Simulation summary

Calculations on NiNbGe (Pnma) ((001) biaxial strain, ε = +2%) with WC yield a near-Fermi-level density of states (DOS, window half-width ≈ 0.4 eV) of 0.625 states/eV per atom.
With GGA-PBEsol, we obtain for Mg₂Cd₅Te₇ (R3m) an effective mass of electrons of 0.08 m_e.